DFT results

According to OFR2, Ti2TaSiGe5 in C2, #5 (remark: doubtful: it includes the strain energy of another functional's geometry) has an energy relative to the composition-weighted average of Ti2TaGe6 and Ti2TaSi6 in their C222 forms of 6.887 meV/atom.

According to OFR2, Ti2TaSi4Ge2 in C2, #5 (remark: doubtful: it includes the strain energy of another functional's geometry) has an energy relative to the composition-weighted average of Ti2TaGe6 and Ti2TaSi6 in their C222 forms of 14.64 meV/atom.